Calculations on BiAcO3 (space group P2_1/c) with r2SCANh yield a computed minimum direct band gap of 3.04 eV, a computed Eg^SOC of 2.74 eV, a theoretical density of 9.28 g/cm³ and a formation energy with respect to competing phases of 54 meV per atom. Calculations on the (1 0 0) surface plane of spinel Fe2ZnO4 with r²SCAN (remark: may be polar) yield a γ_surf of 1.2 J m⁻². Calculations on Ag2BaF4 (space group Pnma) with r²SCAN yield a theoretical density of 6.31 g/cm³, a formation energy with respect to competing phases of 72 meV per atom and a cohesive energy of 4.00 eV/atom. With AMSET without the carriers' screening of phonons (r2SCAN's bands fitted to HSE06's, with spin-orbit coupling), we obtain for SnTe (space group Pnma) (temperature: 600, bands: hse06, carriers: electrons, doping: 19) a Fröhlich scattering rate for electrons in the pristine material at 600 K of 58.8 per ps and a Seebeck coefficient calculated with AMSET at 600 K and an electron concentration of 10¹⁹ cm⁻³ of -285 μV/K. Calculations on CaSrGe (space group Pnma) (temperature: 300, carriers: electrons, doping: 19) with r²SCAN yield a longitudinal modulus used as AMSET input of 68 GPa. With r²SCAN, we obtain for Sc4C (space group P-3m1) a formation energy from the elements of -0.3 eV/atom. With r2SCAN+U, we obtain for WFeSr3O7 (space group I4mm) a compression modulus of 132 GPa. Calculations on ZrBa3F10 (space group Cmcm) with HSE yield a computed minimum direct band gap of 8.28 eV.